Calculated properties

reaction Ni(tmeda)Cl2* → Ni(CH3N(CH2)CH2CH2N(CH3)CH3)Cl2* + H* on Ni/Si-terminated NiSi(111), tmeda: tetramethylethylenediamine by RPBE//rev-vdW-DF2 (remark: this method puts whole depositions too far uphill; may be bound too weakly, as this method favours another spin) => reaction energy at infinite separation of the adsorbed species -1.27 eV
ZrO₂:(Gd,Nb) in the polar Pca2₁ phase, on 12.5% and 12.5% of cation sites respectively, zero pressure, single Zr₂₄Gd₄Nb₄O₆₄ SQS realization, uniform (no nucleation or domain walls) switching through the tetragonal phase by DFT (PBEsol) (remark: not checked against measurements) => ferroelectric switching energy barrier 20.7 meV per formula unit, energy of the polarization-reversed state with respect to the starting state, for a fixed dopant arrangement -3.2 meV per formula unit, half the switched polarization along c 52.6 μC cm⁻²
wurtzite AlN with Sc on 33.3% of the cation sites, (0001) film at 0% biaxial strain, one quasi-random Al32Sc16N48 cell by r2SCAN+rVV10 => cell volume normalized per cation site 23.01 Å³, lattice constant ratio (c/a) 1.532, ū (cell-averaged internal parameter) 0.3949, half the trace of the in-plane stress tensor (tensile positive) 0.0 GPa
monoclinic ZrO₂ (No. 14), Sr substitutional on Zr (Sr(Zr)) by r2SCAN with HSE06 band edges + a polaron self-interaction correction (remark: a charge may not be stable) => no-phonon line energy for electron trapping by the defect in charge state -1 3.92 eV, structural relaxation energy after a defect of charge -1 captures an electron 1.29 eV, avg. phonon energy (e⁻ capture at q = -1) 66 meV, lower limit of the Huang-Rhys parameter for electron capture at q = -1 19.6, classical barrier height E_b for radiationless electron capture at defect charge -1 1.34 eV, FWHM at 300 K of the luminescence from electron capture by a centre of charge -1 0.74 eV